First-principles data

r2SCAN predicts that TaAg (P4/nmm, no. 129) has a volume of 17.7 Å^3/atom.
PBEsol gives MgMn2Al5 (I4/mmm, no. 139) a N(E) within ~0.4 eV of EF of 0.566 states/eV per atom, a maximum site-projected spin moment of 2.094 μ_B, an E_MAE (easy axis > 0) of 0.053 meV/atom, a MAE density (easy axis if positive) of 0.562 MJ/m³ and an orbital part of the moment on the most strongly magnetic element of 0.020 μ_B.
PBEsol gives U2NiZnSn2 (P-6m2, no. 187) (+3% biaxial strain in (0001), no Poisson relaxation) a N(E) within ~0.2 eV of EF of 1.433 states/eV per atom, a spin polarization ratio near the Fermi energy of 36.70 %, a strain energy of 25.94 meV/atom and a mean in-plane normal stress in the tension-positive convention of 6.666 GPa.
HISS gives Mg3NbIr4 (Cmmm) a N(E) within ~0.4 eV of EF of 0.226 states/eV per atom.
HSE06 predicts that LiHg2GaSe4 (I-4, no. 82) has a conduction-band effective mass of 0.14 mₑ.
PBEsol predicts that CsCl-type ScCu has a N(E) within ~0.2 eV of EF of 0.676 states/eV per atom, a mean magnitude of the group velocity on the Fermi surface of 4.881 10⁵ m/s, a modulus of rigidity (Hill average) of 43.28 GPa, a polycrystalline Young's modulus (Hill) of 113.2 GPa, a single-crystal elastic constant C11 of 140.4 GPa and a single-crystal elastic constant C12 of 76.39 GPa.
HISS gives TaTiSi (P4/nmm) (on the lattice of ZrTiSi) a N(E) within ~0.2 eV of EF of 0.450 states/eV per atom.
PBEsol+D3(BJ) gives Rb2CaSe2O8 (R-3m, no. 166) a calculated energy gap of 4.00 eV.
LDA predicts that ordered Hf0.5Ti0.5MoN (Pm, no. 6) has a volume of 12.3 Å^3/atom.
r2SCAN gives Y2Ni3SnGe4 (P-4m2, no. 115) a volume of 17.2 Å^3/atom.
PBEsol gives NaO2Br (C2/c) a ⟨dNN⟩ (Br site, 2-fold coordination) of 1.747 angstrom.
r2SCAN gives Fe5Al4Ge (P4/mmm, no. 123) (remark: doubtful) a modulus of rigidity (Hill average) of 77.19 GPa, a polycrystalline Young's modulus (Hill) of 196.1 GPa, a single-crystal elastic constant C11 of 248.3 GPa, a single-crystal elastic constant C12 of 147.5 GPa, a single-crystal elastic constant C13 of 103.2 GPa and a single-crystal elastic constant C33 of 148.4 GPa.